formula; space group; system; theory; remark; result
La-doped HfO2/SiO2 on Si(001); -; "O atom (bonded to 2 Hf at 2.00 to 2.01 Å and 1 La at 2.32 Å; 4.9 Å from the defect's centre; 2.3 Å into the amorphous HfO2 from the SiO2/HfO2 interface nearest the channel's upper face) at an O vacancy with added H (charge +1; at the SiO2/HfO2 interface nearest the channel's upper face) in a stack"; PBEsol ΔSCF on HSE06 geometries; "atoms' shifts narrowly missed their lab check; one small model of the interface; includes a wider rearrangement of the stack; atoms move off their sites"; "core-level O 1s binding-energy shift (relative to the same atom without the defect) 0.01 eV; initial-state part of the O 1s shift (relative to the same atom without the defect) 0.06 eV; final-state (screening) part of the O 1s shift (relative to the same atom without the defect) -0.05 eV"
bilayer of a-Al2O3 on top of a-InGa3Zn2O8; -; "O atom (bonded to 3 Al at 1.76 to 2.09 Å; 2.2 Å from the defect's centre; 3.4 Å into the amorphous Al2O3 from the interface) at an O vacancy (charge 0; 1.2 Å into the amorphous Al2O3 from the interface) in a stack"; HSE06 ΔSCF; "atoms' shifts narrowly missed their lab check; one small model of the interface; includes a wider rearrangement of the stack; atoms move off their sites"; core-level O 1s binding-energy shift (relative to the same atom without the defect) 0.47 eV
monoclinic HfO2; P2_1/c; copper–silicon complex (Cu_i–Si_Hf), charge -1, atom: O with 1 Si at 1.69 Å and 2 Hf at 2.09 to 2.15 Å, 1.7 Å from the defect; HSE06 ΔSCF on r2SCAN geometries; such values missed their lab check; "core-level O 1s binding-energy shift (relative to the same site in the perfect crystal) 0.50 eV; core-level O 1s binding-energy shift (relative to the mean over O's sites in the perfect crystal) 0.24 eV"
MgO; Fm-3m; Ga on Mg's site next to interstitial H, charge -2, atom: O with 5 Mg at 1.90 to 2.24 Å and 1 Ga at 2.32 Å, 2.1 Å from the defect; PBEsol ΔSCF on r2SCAN geometries; such values missed their lab check; core-level O 1s binding-energy shift (relative to the perfect crystal) -1.94 eV
orthorhombic HfO2(100) film on an amorphous SiO2 substrate; -; "O atom (bonded to 1 Si at 1.60 Å and 1 Hf at 2.06 Å with an angle of 103°; 2.6 Å from the defect's centre; 0.9 Å into the amorphous SiO2 from the interface) at interstitial H (charge -1; 1.1 Å into the orthorhombic HfO2 from the interface) in a stack"; PBEsol ΔSCF on HSE06 geometries; "atoms' shifts narrowly missed their lab check; one small model of the interface; includes this model's interface dipole"; "core-level O 1s binding-energy shift (relative to the mean line inside the orthorhombic HfO2 without the defect) -0.64 eV; initial-state part of the O 1s shift (relative to the mean line inside the orthorhombic HfO2 without the defect) -1.25 eV; final-state (screening) part of the O 1s shift (relative to the mean line inside the orthorhombic HfO2 without the defect) 0.61 eV"
bilayer of a-SiO2 on top of a-InGaZnO4; -; "O atom (bonded to 1 Zn at 1.96 Å and 2 In at 2.09 to 2.11 Å; 1.5 Å from the defect's centre; 2.3 Å into the amorphous InGaZnO4 from the interface) at a Ga vacancy with added H (charge -2; 3.0 Å into the amorphous InGaZnO4 from the interface) in a stack"; r2SCAN ΔSCF on HSE06 geometries; "atoms' shifts narrowly missed their lab check; one small model of the interface; includes a wider rearrangement of the stack"; core-level O 1s binding-energy shift (relative to the same atom without the defect) -0.35 eV
Al2O3 on Ge(001); -; "O atom (bonded to 2 Al at 1.82 to 1.88 Å and 1 Ge at 1.86 Å; 2.0 Å from the defect's centre; 1.7 Å into the amorphous Al2O3 from the interface) at a Ge dangling bond (backed by three Ge) with added F (charge 0; 0.1 Å into the amorphous Al2O3 from the interface) in a stack"; PBEsol ΔSCF on HSE06 geometries; "atoms' shifts narrowly missed their lab check; one small model of the interface; includes a wider rearrangement of the stack"; "core-level O 1s binding-energy shift (relative to the mean line inside the amorphous Al2O3 without the defect) -0.22 eV; initial-state part of the O 1s shift (relative to the mean line inside the amorphous Al2O3 without the defect) 0.73 eV; final-state (screening) part of the O 1s shift (relative to the mean line inside the amorphous Al2O3 without the defect) -0.95 eV"
amorphous Ga-Zn mixed oxide with a molar Ga-to-Zn ratio of 1:2; -; O atom (of those within 4 Å) whose 1s level changes most at interstitial H (charge -1); HSE06 ΔSCF on r2SCAN geometries; "not checked against measurements; a learned potential made the glass; without the cell's charged background, about 0.2 eV higher per unit of positive charge; some sites include a lasting rearrangement of the glass; most sites probably have a lower form"; core-level O 1s binding-energy shift (relative to its element's mean in the defect-free film, mean over the 5 sites where it's bonded to 4 Zn) -0.72 eV
adsorbate-free Cu (111) facet; -; "O atom (in CO; bonded to C) of the adsorbed product of the step CoCp(CO)2 → Co(C5H5)(CO)* + CO*, adsorbed at a surface density of 1.14 × 10¹⁴ per cm²"; RPBE ΔSCF on r2SCAN+rVV10 geometries; "not checked against measurements; not fully relaxed in its magnetic state; the product may have lower forms"; core-level O 1s binding-energy shift (relative to O bonded to C in gaseous CoCp(CO)2, after adding the adsorbate-free surface's work function) -2.87 eV
amorphous In-Ga oxide (In:Ga = 1:1); -; O atom (of those within 4 Å) whose 1s level changes most at an O vacancy (charge +2); LAK ΔSCF on r2SCAN geometries; "not checked against measurements; a learned potential made the glass; without the cell's charged background, about 0.2 eV higher per unit of positive charge; some sites aren't minima in HSE06; some sites include a lasting rearrangement of the glass"; "core-level O 1s binding-energy shift (relative to its element's mean in the defect-free film, mean over 38 sites) 0.34 eV; core-level O 1s binding-energy shift (relative to its element's mean in the defect-free film, lowest of 38 sites) -0.83 eV; core-level O 1s binding-energy shift (relative to its element's mean in the defect-free film, highest of 38 sites) 1.26 eV; core-level O 1s binding-energy shift (relative to its element's mean in the defect-free film, mean over the 10 sites where it's bonded to 2 In and 1 Ga) 0.22 eV; core-level O 1s binding-energy shift (relative to its element's mean in the defect-free film, mean over the 3 sites where it's bonded to 2 In and 2 Ga) 0.95 eV; core-level O 1s binding-energy shift (relative to its element's mean in the defect-free film, mean over the 3 sites where it's bonded to 3 In) -0.14 eV"
bilayer of a-HfO2 on top of a-Al2O3; -; "O atom (bonded to 4 Hf at 2.05 to 2.37 Å; 2.3 Å from the defect's centre; 2.4 Å into the amorphous HfO2 from the interface) at interstitial H (charge -1; 3.5 Å into the amorphous HfO2 from the interface) in a stack"; PBEsol ΔSCF on HSE06 geometries; "atoms' shifts narrowly missed their lab check; one small model of the interface; includes a wider rearrangement of the stack"; "core-level O 1s binding-energy shift (relative to the same atom without the defect) 0.14 eV; initial-state part of the O 1s shift (relative to the same atom without the defect) 0.07 eV; final-state (screening) part of the O 1s shift (relative to the same atom without the defect) 0.07 eV"
amorphous In2O3; -; "O atom (neighbours In at 2.00 Å (which has 4 O), In at 2.13 Å (6 O), In at 2.14 Å (6 O); 2.74 Å from the defect) at an O vacancy (charge +2; the missing O was bonded to 4 In; nearest metals In at 2.3 Å, In at 2.5 Å, In at 2.5 Å, In at 2.7 Å and In at 3.7 Å)"; LAK ΔSCF on r2SCAN geometries; "not checked against measurements; a learned potential made the glass; without the cell's charged background, about 0.2 eV higher per unit of positive charge"; core-level O 1s binding-energy shift (relative to its element's mean in the defect-free film) 0.29 eV
amorphous In-Ga oxide (In:Ga = 1:2); -; O atom (neighbours Ga at 1.82 Å (which has 4 O), In at 2.12 Å (6 O), In at 2.15 Å (6 O)), defect-free, quenched sample 6; r2SCAN ΔSCF; "not checked against measurements; a learned potential made the glass"; core-level O 1s binding-energy shift (relative to its element's mean in the defect-free film) -0.73 eV
monoclinic HfO2(010) between TiN(001) electrodes with 7.5 more O per nm²; -; "O atom (bonded to 1 Ti at 1.98 Å and 2 Hf at 2.12 Å; 2.4 Å from the defect's centre; 1.9 Å into the monoclinic HfO2(010) from the electrode's outer plane) at an O vacancy (4.1 Å into the monoclinic HfO2(010) from the electrode's outer plane) in a stack"; LAK ΔSCF on r2SCAN geometries; "atoms' shifts narrowly missed their lab check; one small model of the interface; includes a wider rearrangement of the stack; atoms move off their sites; the defect has rebonded away from its first site; a lower structure may be missing"; core-level O 1s binding-energy shift (relative to the same atom without the defect) 0.69 eV
tetragonal GeO2; -; arsenic–arsenic complex (As_Ge–As_Ge), charge 0, atom: O with 2 As at 1.77 to 2.14 Å and 1 Ge at 1.89 Å, 1.8 Å from the defect; PBEsol ΔSCF on r2SCAN geometries; such values missed their lab check; core-level O 1s binding-energy shift (relative to the perfect crystal) -0.39 eV
fluorinated bixbyite Y2O3(111) surface (3.1 bridging F/nm²); -; "O atom (in C5HF6O2; bonded to C, and to Y of the surface; one of 2 alike) of reacted hexafluoroacetylacetone (enol) (split into C5HF6O2 (on Y) and H (on O)), adsorbed at a surface density of 0.52 × 10¹⁴ per cm²"; HSE06 ΔSCF on r2SCAN+rVV10 geometries; "not checked against measurements; other products may be lower; less sure, as electrons probably drifted into a level that the hole pulls down"; core-level O 1s binding-energy shift (relative to O bonded to C in gaseous Hhfac) -1.89 eV
ZrO2/SiO2/(001) Si heterostructure; -; "O atom (bonded to 2 Si at 1.67 to 1.68 Å with an angle of 168°; 1.7 Å from the defect's centre; 2.5 Å into the amorphous SiO2 from the Si/SiO2 interface at the channel's upper face) at interstitial H (charge +1; 1.0 Å into the amorphous SiO2 from the Si/SiO2 interface at the channel's upper face) in a stack"; HSE06 ΔSCF; "atoms' shifts narrowly missed their lab check; one small model of the interface"; core-level O 1s binding-energy shift (relative to the same atom without the defect) 0.85 eV
a-InGaZnO (In:Ga:Zn = 1:1:2); -; "O atom (neighbours Ga at 1.85 Å (which has 4 O), Zn at 1.90 Å (4 O), Ga at 1.94 Å (3 O); 3.09 Å from the defect) at an O vacancy holding one H (charge -1; as H on metal; the missing O was bonded to 1 Ga and 2 Zn; nearest metals Zn at 1.6 Å, Ga at 1.7 Å, Zn at 2.1 Å, Zn at 3.2 Å and Ga at 3.3 Å)"; LAK ΔSCF on r2SCAN geometries; "not checked against measurements; a learned potential made the glass; it may ionize in a larger cell; metals trap two of the electrons, and in HSE06 such forms are almost never as stable as charge +1; without the cell's charged background, about 0.2 eV higher per unit of positive charge"; core-level O 1s binding-energy shift (relative to its element's mean in the defect-free film) -0.19 eV
amorphous In-Ga oxide (In:Ga = 1:5); -; "O atom (neighbours Ga at 1.83 Å (which has 4 O), Ga at 1.89 Å (4 O), In at 2.18 Å (4 O); 3.29 Å from the defect) at interstitial H (charge -1; as H on metal; nearest metals In at 1.8 Å, Ga at 2.5 Å, Ga at 2.7 Å, Ga at 2.9 Å and Ga at 3.0 Å)"; HSE06 ΔSCF on r2SCAN geometries; "not checked against measurements; a learned potential made the glass; usually not the lowest form at this charge; without the cell's charged background, about 0.2 eV higher per unit of positive charge"; core-level O 1s binding-energy shift (relative to its element's mean in the defect-free film) -0.22 eV
bare W(110); -; "O atom (in C4H10AlO; bonded to C and Al, and to W of the surface) of the adsorbed product of the step AlMe2(OiPr) → AlMe(OiPr)* + Me*, coverage 0.88 per nm²"; RPBE ΔSCF on r2SCAN+rVV10 geometries; "not checked against measurements; the product may have lower forms"; core-level O 1s binding-energy shift (relative to O bonded to C and Al in gaseous AlMe2(OiPr), after adding the adsorbate-free surface's work function) -0.36 eV
amorphous In-Ga-Zn oxide (In:Ga:Zn = 3:2:1); -; "O atom (of a hydroxyl; neighbours Zn at 1.97 Å (which has 5 O), Zn at 2.16 Å (4 O), In at 2.22 Å (6 O); H at 0.984 Å; 0.98 Å from the defect) at interstitial H (charge +1; as a hydroxyl; nearest metals Zn at 2.4 Å, In at 2.5 Å, Zn at 2.5 Å, Ga at 2.6 Å and Zn at 2.7 Å)"; LAK ΔSCF on r2SCAN geometries; "a learned potential made the glass; without the cell's charged background, about 0.2 eV higher per unit of positive charge"; core-level O 1s binding-energy shift (relative to its element's mean in the defect-free film) 1.82 eV
nitrided SiO2 on the polar faces of 4H-SiC; -; "O atom (bonded to 3 Si at 1.75 to 1.76 Å; 4.2 Å from the defect's centre; 3.1 Å into the amorphous SiO2 from the interface at the Si face (0001) of 4H-SiC) at an O vacancy (charge +1; spin moment 1 μB; 5.4 Å into the amorphous SiO2 from the interface at the C face (000-1) of 4H-SiC) in a stack"; HSE06 ΔSCF; "atoms' shifts narrowly missed their lab check; one small model of the interface; the mean of any spin-split line; the carrier is trapped on other atoms nearby; not converged with the cell's size"; core-level O 1s binding-energy shift (relative to the same atom without the defect) 2.69 eV
amorphous In-Ga-Zn oxide (In:Ga:Zn = 1:4:1); -; O atom (neighbours Ga at 1.85 Å (which has 4 O), Ga at 2.01 Å (5 O), In at 2.04 Å (6 O)), defect-free, quenched sample 7; r2SCAN ΔSCF; "not checked against measurements; a learned potential made the glass"; core-level O 1s binding-energy shift (relative to its element's mean in the defect-free film) -0.34 eV
dried amorphous SiO2 surface with strained, exposed Si and a free OH density of 1.4 nm⁻²; -; O atom (bonded to C and Si, and to Si of the surface) of intact adsorbed SiPh(OMe)3, adsorbed at a surface density of 0.69 × 10¹⁴ per cm²; HSE06 ΔSCF on r2SCAN+rVV10 geometries; "not checked against measurements; one small patch, and a learned potential made the glass; the surface is metastable, as it has a lower form; at best metastable, as a reacted form is lower"; core-level O 1s binding-energy shift (relative to O bonded to C and Si in gaseous SiPh(OMe)3) 2.20 eV
(0001)-oriented α-Al2O3 with its surface hydroxylated to 15.3 bridging OH per nm²; -; "O atom (in C4H10AlO4; bonded to C and Al; accepting 2 H bonds from O) of the adsorbed product of the step O-AlMe(OiPr)* + O3 → O-AlMe(OCMe2-OOOH)* (earlier: AlMe2(OiPr) monomer binds at O-H and loses Me as CH4), adsorbed at a surface density of 0.73 × 10¹⁴ per cm²"; r2SCAN ΔSCF on r2SCAN+rVV10 geometries; "not checked against measurements; the product may have lower forms"; "core-level O 1s binding-energy shift (relative to O bonded to C and Al in gaseous AlMe2(OiPr)) -1.50 eV; initial-state part of the O 1s shift (relative to O bonded to C and Al in gaseous AlMe2(OiPr)) -0.63 eV; final-state (screening) part of the O 1s shift (relative to O bonded to C and Al in gaseous AlMe2(OiPr)) -0.87 eV"
bilayer of a-Al2O3 on top of a-In3GaZn2O8; -; "O atom (bonded to 2 Al at 1.77 to 1.79 Å and 1 In at 2.18 Å; 2.6 Å from the defect's centre; 2.2 Å into the amorphous Al2O3 from the interface) at an O vacancy (charge +2; 1.2 Å into the amorphous Al2O3 from the interface) in a stack"; r2SCAN ΔSCF on HSE06 geometries; "atoms' shifts narrowly missed their lab check; one small model of the interface; includes a wider rearrangement of the stack"; core-level O 1s binding-energy shift (relative to the mean line inside the amorphous Al2O3 without the defect) -0.20 eV
SiO2-on-silicon system with (111) substrate orientation; -; "O atom (bonded to 2 Si at 1.63 to 1.64 Å with an angle of 150°; 0.0 Å from the defect's centre; 4.2 Å into the amorphous SiO2 from the interface) at an O dangling bond (backed by one Si) (charge 0; spin moment 1 μB; 4.2 Å into the amorphous SiO2 from the interface) in a stack"; r2SCAN ΔSCF on HSE06 geometries; "atoms' shifts narrowly missed their lab check; one small model of the interface; the mean of any spin-split line; atoms move off their sites; the defect has rebonded away from its first site"; core-level O 1s binding-energy shift (relative to the mean line inside the amorphous SiO2 without the defect) -0.10 eV
amorphous In-Zn mixed oxide with a molar In-to-Zn ratio of 1:3; -; "O atom (of those within 4 Å) whose 1s level changes most at an O vacancy holding one H (charge -1; with two electrons trapped on metals)"; r2SCAN ΔSCF; "not checked against measurements; a learned potential made the glass; without the cell's charged background, about 0.2 eV higher per unit of positive charge; most sites may ionize in a larger cell; some sites aren't minima in HSE06; some sites include a lasting rearrangement of the glass; most sites are probably less stable than at charge +1"; "core-level O 1s binding-energy shift (relative to its element's mean in the defect-free film, mean over 27 sites) -0.52 eV; core-level O 1s binding-energy shift (relative to its element's mean in the defect-free film, lowest of 27 sites) -1.67 eV; core-level O 1s binding-energy shift (relative to its element's mean in the defect-free film, highest of 27 sites) 0.77 eV; core-level O 1s binding-energy shift (relative to its element's mean in the defect-free film, mean over the 3 sites where it's bonded to 2 In and 2 Zn) -0.38 eV; core-level O 1s binding-energy shift (relative to its element's mean in the defect-free film, mean over the 6 sites where it's bonded to 1 In and 2 Zn) -1.09 eV; core-level O 1s binding-energy shift (relative to its element's mean in the defect-free film, mean over the 3 sites where it's bonded to 1 In and 3 Zn) 0.03 eV"
bilayer of a-Al2O3 on top of a-SiO2; -; "O atom (bonded to 3 Al at 1.73 to 1.88 Å; 3.7 Å from the defect's centre; 5.4 Å into the amorphous Al2O3 from the other interface) at an O vacancy (charge 0; 4.4 Å into the amorphous Al2O3 from the interface) in a stack"; HSE06 ΔSCF; "atoms' shifts narrowly missed their lab check; one small model of the interface; includes a wider rearrangement of the stack; atoms move off their sites"; core-level O 1s binding-energy shift (relative to the mean line inside the amorphous Al2O3 without the defect) -0.39 eV
amorphous La2O3 on amorphous HfO2; -; "O atom (bonded to 3 La at 2.26 to 2.56 Å; 2.4 Å from the defect's centre; 5.3 Å into the amorphous La2O3 from the interface) at an O vacancy (charge +1; spin moment 1 μB; 3.5 Å into the amorphous La2O3 from the interface) in a stack"; r2SCAN ΔSCF on HSE06 geometries; "atoms' shifts narrowly missed their lab check; one small model of the interface; the mean of any spin-split line"; core-level O 1s binding-energy shift (relative to the same atom without the defect) 0.07 eV
HfO2 on Si(001); -; "O atom (bonded to 1 Si at 1.59 Å and 1 Hf at 2.08 Å with an angle of 143°; 3.4 Å from the defect's centre; 1.0 Å into the amorphous HfO2 from the interface) at a Si dangling bond (backed by two Si and one O) with P in place of the Si (charge -2; 0.4 Å into the Si from the interface) in a stack"; PBEsol ΔSCF on HSE06 geometries; "atoms' shifts narrowly missed their lab check; one small model of the interface; includes a wider rearrangement of the stack"; "core-level O 1s binding-energy shift (relative to the same atom without the defect) -1.75 eV; initial-state part of the O 1s shift (relative to the same atom without the defect) -1.65 eV; final-state (screening) part of the O 1s shift (relative to the same atom without the defect) -0.10 eV"
Al2O3 on the As-terminated GaAs(001) surface; -; "O atom (bonded to 3 Al at 1.75 to 1.85 Å; 3.1 Å from the defect's centre; 1.9 Å into the amorphous Al2O3 from the interface) at an As dangling bond (backed by two Ga and one As) (charge -1; 0.7 Å into the GaAs from the interface) in a stack"; r2SCAN ΔSCF on HSE06 geometries; "atoms' shifts narrowly missed their lab check; one small model of the interface"; core-level O 1s binding-energy shift (relative to the mean line inside the amorphous Al2O3 without the defect) 0.02 eV